Computed values

tetragonal ordered Mg0.25Zn0.75Co (space group P4/mmm, tetragonal); rVV10; net magnetic moment 0.60 μB per atom
tetragonal GaFeV2N (space group P4/mmm, tetragonal); HSE06 (remark: doubtful); net magnetic moment 0.03 μB per atom